DFT results

- orthorhombic HfAgZn2 (Immm, #71): SOGGA density of states N(E) averaged over approximately E_F ± 0.4 eV 0.399 states/eV per atom
- trigonal ordered In0.5Al2.5P2Bi (P3m1, #156): PBEsol+D3(BJ) density of states N(E) averaged over approximately E_F ± 0.4 eV 0.198 states/eV per atom
- monoclinic TaNb3P3N (Cm, #8): r2SCAN density of states N(E) averaged over approximately E_F ± 0.4 eV 0.180 states/eV per atom, highest Gamma-point phonon wavenumber of the calculated cell 452.5 cm^-1, mixing enthalpy with respect to Cm TaNb3P4 and Cm TaNb3N4 158.4 meV atom⁻¹
- monoclinic ordered Sc3Al0.5Ga0.5Si2 (C2/m, #12): optB86b-vdW density of states N(E) averaged over approximately E_F ± 0.4 eV 0.566 states/eV per atom
- hexagonal LiRh6Si4 (P-6m2, #187): BLYP density of states N(E) averaged over approximately E_F ± 0.4 eV 0.502 states/eV per atom
- orthorhombic ordered LaCu2Zn0.5Hg1.5 (C222, #21): r2SCAN density of states N(E) averaged over approximately E_F ± 0.4 eV 0.599 states/eV per atom, shear modulus (VRH average) 19.24 GPa, Hill-averaged Young's modulus 53.48 GPa, highest Gamma-point phonon wavenumber of the calculated cell 217.4 cm^-1, isotropic Poisson ratio (VRH) 0.390, aggregate compressional wave velocity V_P 3.296 km/s
- B2 PtAl (Pm-3m): HSE06 density of states N(E) averaged over approximately E_F ± 0.4 eV 0.272 states/eV per atom
- L10 IrMn (P4/mmm, #123), applied [110]–[001] shear of +5.4%: r2SCAN density of states N(E) averaged over approximately E_F ± 0.4 eV 1.107 states/eV per atom, highest Gamma-point phonon wavenumber of the calculated cell 267.6 cm^-1, largest on-site spin moment 3.437 μB, strain energy 19.38 meV atom⁻¹, τ_shear 8.337 GPa
- triclinic Hf2ZrTaSe2Te6 (P1, #1): rVV10 density of states N(E) averaged over approximately E_F ± 0.4 eV 0.430 states/eV per atom, shear modulus (VRH average) 20.07 GPa, Hill-averaged Young's modulus 49.42 GPa, highest Gamma-point phonon wavenumber of the calculated cell 205.3 cm^-1, mixing enthalpy with respect to Cm HfZrSeTe3 and Cm HfTaSeTe3 1.208 meV atom⁻¹, isotropic Poisson ratio (VRH) 0.231
- Cu2CdGeSeSTe2 (Cm): MS2 density of states N(E) averaged over approximately E_F ± 0.4 eV 0.099 states/eV per atom
- MnIr3Al2 (P-3m1): r²SCAN+rVV10 density of states N(E) averaged over approximately E_F ± 0.4 eV 0.298 states/eV per atom, degree of spin polarisation around E_F 61.04 %, largest on-site spin moment 3.821 μB
- FeRu3Si4 (Im-3m): LDA (remark: doubtful: the average over energy may be far from the value at the Fermi level itself, and can even change the other way) density of states N(E) averaged over approximately E_F ± 0.4 eV 0.234 states/eV per atom
- monoclinic ZrPtSe2Te2 (Pm, #6): LDA density of states N(E) averaged over approximately E_F ± 0.4 eV 0.242 states/eV per atom
- trigonal V2W (P-3m1, #164): PBEsol density of states N(E) averaged over approximately E_F ± 0.4 eV 1.156 states/eV per atom
- tetragonal HfSc3Ta4Ga4 (I4mm, #107): mBEEF density of states N(E) averaged over approximately E_F ± 0.4 eV 0.719 states/eV per atom
- TaRu3 (Pm-3m): r2SCAN density of states N(E) averaged over approximately E_F ± 0.4 eV 1.067 states/eV per atom, highest Gamma-point phonon wavenumber of the calculated cell 230.1 cm^-1